orthorhombic Al₂AuY (Cmcm); r2SCAN; spin polarisation of the current, negative for the minority spin: 0.00 %; lowest plasma frequency of any direction: 3.50 eV; highest plasma frequency of any direction: 3.83 eV; resistivity times mean free path: 24.8 10⁻¹⁶ Ω m²; resistivity times mean free path, along the best axis: 21.9 10⁻¹⁶ Ω m²; resistivity times mean free path, along the worst axis: 29.5 10⁻¹⁶ Ω m²
trigonal Sn₄NaSe₈ (P-3m1); r²SCAN+rVV10; spin polarisation of the current, negative for the minority spin: 0.00 %; root-mean-square Fermi velocity: 5.15 10⁵ m/s; lowest plasma frequency of any direction: 0.59 eV; resistivity times mean free path: 44.0 10⁻¹⁶ Ω m²; resistivity times mean free path, along the best axis: 30.0 10⁻¹⁶ Ω m²; resistivity times mean free path, along the worst axis: 672.6 10⁻¹⁶ Ω m²
cubic Ti₂C; r2SCAN; spin polarisation of the current, negative for the minority spin: 0.00 %; lowest plasma frequency of any direction: 2.64 eV; highest plasma frequency of any direction: 2.64 eV; resistivity times mean free path: 24.7 10⁻¹⁶ Ω m²; resistivity times mean free path, along the best axis: 24.7 10⁻¹⁶ Ω m²; resistivity times mean free path, along the worst axis: 24.7 10⁻¹⁶ Ω m²
orthorhombic HfSc₃N₄ (Cmmm); r2SCAN; spin polarisation of the current, negative for the minority spin: 0.00 %; lowest plasma frequency of any direction: 5.08 eV; highest plasma frequency of any direction: 5.33 eV; resistivity times mean free path: 16.4 10⁻¹⁶ Ω m²; resistivity times mean free path, along the best axis: 15.9 10⁻¹⁶ Ω m²; resistivity times mean free path, along the worst axis: 17.3 10⁻¹⁶ Ω m²
tetragonal Ga₂Ni₂Y (P4/nmm); r²SCAN+rVV10; spin polarisation of the current, negative for the minority spin: 0.00 %; root-mean-square Fermi velocity: 4.66 10⁵ m/s; lowest plasma frequency of any direction: 3.59 eV; resistivity times mean free path: 11.1 10⁻¹⁶ Ω m²; resistivity times mean free path, along the best axis: 9.1 10⁻¹⁶ Ω m²; resistivity times mean free path, along the worst axis: 19.9 10⁻¹⁶ Ω m²
cubic Ir₂Zr₄N (Fd-3m); r2SCAN; spin polarisation of the current, negative for the minority spin: 0.00 %; lowest plasma frequency of any direction: 2.15 eV; highest plasma frequency of any direction: 2.15 eV; resistivity times mean free path: 23.9 10⁻¹⁶ Ω m²; resistivity times mean free path, along the best axis: 23.9 10⁻¹⁶ Ω m²; resistivity times mean free path, along the worst axis: 23.9 10⁻¹⁶ Ω m²
hexagonal SnHgSr (P6₃mc); r²SCAN+rVV10; spin polarisation of the current, negative for the minority spin: 0.00 %; root-mean-square Fermi velocity: 5.58 10⁵ m/s; lowest plasma frequency of any direction: 1.09 eV; resistivity times mean free path: 154.1 10⁻¹⁶ Ω m²; resistivity times mean free path, along the best axis: 133.9 10⁻¹⁶ Ω m²; resistivity times mean free path, along the worst axis: 220.6 10⁻¹⁶ Ω m²
cubic Be₄IrV (F-43m); r2SCAN; spin polarisation of the current, negative for the minority spin: 84 %; lowest plasma frequency of any direction: 3.56 eV; highest plasma frequency of any direction: 3.56 eV; resistivity times mean free path: 12.6 10⁻¹⁶ Ω m²; resistivity times mean free path, along the best axis: 12.6 10⁻¹⁶ Ω m²; resistivity times mean free path, along the worst axis: 12.6 10⁻¹⁶ Ω m²
orthorhombic Ti₂ScN₂ (Immm); r2SCAN; spin polarisation of the current, negative for the minority spin: 0.00 %; lowest plasma frequency of any direction: 3.77 eV; highest plasma frequency of any direction: 4.27 eV; resistivity times mean free path: 12.6 10⁻¹⁶ Ω m²; resistivity times mean free path, along the best axis: 11.0 10⁻¹⁶ Ω m²; resistivity times mean free path, along the worst axis: 13.8 10⁻¹⁶ Ω m²
AlTi₂C MAX phase (P6₃/mmc); r2SCAN; spin polarisation of the current, negative for the minority spin: 0.00 %; lowest plasma frequency of any direction: 2.23 eV; highest plasma frequency of any direction: 4.57 eV; resistivity times mean free path: 16.7 10⁻¹⁶ Ω m²; resistivity times mean free path, along the best axis: 12.4 10⁻¹⁶ Ω m²; resistivity times mean free path, along the worst axis: 53.4 10⁻¹⁶ Ω m²
tetragonal Ti₄MgN₅ (I4/m); r2SCAN; spin polarisation of the current, negative for the minority spin: 0.00 %; lowest plasma frequency of any direction: 4.23 eV; highest plasma frequency of any direction: 6.35 eV; resistivity times mean free path: 12.0 10⁻¹⁶ Ω m²; resistivity times mean free path, along the best axis: 7.8 10⁻¹⁶ Ω m²; resistivity times mean free path, along the worst axis: 16.5 10⁻¹⁶ Ω m²
orthorhombic AuGeTe (Pmn2₁); r2SCAN; spin polarisation of the current, negative for the minority spin: 0.00 %; lowest plasma frequency of any direction: 1.01 eV; highest plasma frequency of any direction: 4.86 eV; resistivity times mean free path: 27.0 10⁻¹⁶ Ω m²; resistivity times mean free path, along the best axis: 16.2 10⁻¹⁶ Ω m²; resistivity times mean free path, along the worst axis: 182.6 10⁻¹⁶ Ω m²